Simulation summary

r2SCAN meta-GGA gives Ag5Zn5Ga2 [C2/m, monoclinic] a 4p orbital population per Ga atom (occupied states) of 3.2 and a centre of gravity of the occupied Ga 4p states with respect to the Fermi energy of -3.74 eV.
r2SCAN meta-GGA predicts that Y4P3Se [I4/mmm, tetragonal] has an unscreened free-carrier plasma energy ħω_p of 3.90 eV, a minimum unscreened plasma energy over polarizations of 3.74 eV, a position of the lowest plasmon resonance of 1.24 eV, a spectral width of the transmission window above the plasmon of 0.35 eV, an α_s (opaque sample) of 62 % and a luminous transmittance T_lum for a 10 nm thin film of 53 %.
r2SCAN meta-GGA gives Sm2Rh3Ge [R-3m, rhombohedral] an imaginary part of the dielectric constant due to interband transitions at 3 eV of 14 and an imaginary part of the dielectric constant due to interband transitions at 5 eV of 8.5.
r2SCAN meta-GGA predicts that V2Ni3Ru [Cmmm, orthorhombic] has a N(E_F) of 0.90 per eV per atom.